LDA predicts that a 2D sheet of orthorhombic GeS (2L) has a directionally averaged hole effective mass (harmonic mean) of 1.477 m₀.

r2SCAN+rVV10 predicts that MoTaS4 (space group P-6m2) has an average DOS within approximately ±0.4 eV of the Fermi level of 0.320 states/eV per atom.

PBEsol+D3 predicts that In2SeS (space group P-3m1) (remark: doubtful: it includes the strain energy of another functional's geometry) has a formation energy from the elements of -0.54 eV atom⁻¹.

LDA predicts that Fe incorporated on the Si sublattice (site 4 of 4) in TiSiC2 (space group P3m1) (1 of 12 replaced) has a theoretical E_gap (HOMO-LUMO) of 0.000 eV.